mBEEF predicts that Y substituting for Ba in tetragonal BaTiO3 (P4mm) (1 in 8) (remark: doubtful: it includes the strain energy of another functional's geometry) has a substitution energy of -0.21 eV. DFT (r2SCAN) predicts that a Se substitutional on S in MgAg$_{2}$GeS$_{4}$ (I$\bar{4}$, No. 82) (1 of 16 replaced) has a substitution energy of 0.28 eV. MACE-MPA-0 (machine-learned potential) predicts that an Ag substitutional on Ir (site 2 of 3) in La$_{2}$Ir$_{5}$B$_{4}$ (Fmmm, No. 69) (1 of 15 replaced) has a substitution energy of 1.88 eV. DFT-LDA predicts that a Cd substitutional on Mg in Mg$_{2}$Pt$_{9}$Sb (P4/mmm, No. 123) (1 of 8 replaced) (remark: doubtful: it includes the strain energy of another functional's geometry) has a substitution energy of 1.77 eV. DFT (PBEsol) gives a Si substitutional on B in InAl$_{2}$BP$_{4}$ (C2, No. 5) (1 of 6 replaced) a substitution energy of -0.86 eV. optB88-vdW predicts that a Ca substitutional on Sr in Sr$_{2}$Al$_{3}$Sn (R$\bar{3}$m, No. 166) (1 of 8 replaced) (remark: doubtful: it includes the strain energy of another functional's geometry) has a substitution energy of 0.08 eV. SevenNet-l3i5 (machine-learned potential) predicts that Co substituting for Pt in Pt3NiSe8 (R-3m) (1 in 12) (remark: doubtful: it includes the strain energy of another functional's geometry) has a substitution energy of 0.45 eV. BEEF-vdW predicts that Ti substituting for Sc in ScZrRuIn (P4mm) (1 in 8) (remark: doubtful: it includes the strain energy of another functional's geometry) has a substitution energy of 0.66 eV. revTPSS gives a Pb substitutional on Ag in beta-AgAlO$_{2}$ (1 of 8 replaced) (remark: doubtful: it includes the strain energy of another functional's geometry) a substitution energy of -0.74 eV. DFT (r2SCAN) gives a Ga substitutional on Si (site 2 of 4) in WSi$_{4}$C$_{5}$ (P3m1, No. 156) (1 of 16 replaced) a substitution energy of 1.90 eV. mBEEF predicts that a Ge substitutional on P (next to 1 Al, 2 Ga and 1 In) in ordered In$_{0.125}$Ga$_{0.5}$Al$_{0.375}$P (P$\bar{4}$2m, No. 111) (1 of 16 replaced) (remark: doubtful: it includes the strain energy of another functional's geometry) has a substitution energy of 1.93 eV. DFT (PBEsol) predicts that Mn substituting for Mg (3-fold site) in Mg3BN3 (P63/mmc) (1 in 24) has a substitution energy of 1.95 eV. SOGGA predicts that an Au atom occupying a Ni lattice site (Au_Ni) in NiBaO₂ (Cmcm, No. 63) (on 1 of 8 sublattice sites) (remark: doubtful: it includes the strain energy of another functional's geometry) has a substitution energy of 2.56 eV. PET-OMat-S (machine-learned potential) gives a Ti substitutional on Sc in LaSc$_{2}$In$_{3}$ (P4/mmm, No. 123) (1 of 8 replaced) a substitution energy of 0.94 eV. DFT-LDA gives As substituting for Se (4-fold site) in CuBiSe2 (Pnma) (1 in 16) (remark: doubtful: it includes the strain energy of another functional's geometry) a substitution energy of 0.94 eV. MS0 predicts that a P substitutional on As in Pt$_{5}$ZnAs (P4/mmm, No. 123) (1 of 4 replaced) (remark: doubtful: it includes the strain energy of another functional's geometry) has a substitution energy of -0.31 eV. DFT (PBEsol) predicts that a Pb substitutional on Al (site 4 of 5) in Pt$_{3}$NiAl$_{5}$ (P3m1, No. 156) (1 of 20 replaced) has a substitution energy of 1.73 eV. r²SCAN-L predicts that a Mg substitutional on Be in BeCdSe$_{2}$ (Pmn2$_{1}$, No. 31) (1 of 8 replaced) (remark: doubtful: it includes the strain energy of another functional's geometry) has a substitution energy of -1.06 eV. LAK gives an Y substitutional on Ca in perovskite RbCaH$_{3}$ (1 of 8 replaced) (remark: doubtful: it includes the strain energy of another functional's geometry) a substitution energy of 0.92 eV. DFT (r2SCAN) gives a Zr substitutional on Al (6-fold site) in delta-Al$_{3}$Ni$_{2}$ (1 of 18 replaced) a substitution energy of 1.40 eV. DFT (r2SCAN) predicts that a Ge substitutional on Ga in BaGa$_{2}$O$_{4}$ (Ama2, No. 40) (1 of 12 replaced) has a substitution energy of 2.26 eV. PET-OMat-S (machine-learned potential) gives an As substitutional on Te in Cs$_{2}$PdSeTe (Cm, No. 8) (1 of 7 replaced) a substitution energy of 1.22 eV. hybrid DFT (HSE06) gives a S substitutional on O (site 7 of 8) in AgNb$_{3}$O$_{8}$ (Cm, No. 8) (1 of 24 replaced) (remark: doubtful: it includes the strain energy of another functional's geometry) a substitution energy of 3.77 eV. DFT (r2SCAN) predicts that Li substituting for Ca in Ca2RuZn3 (R-3m) (1 in 8) has a substitution energy of 0.18 eV.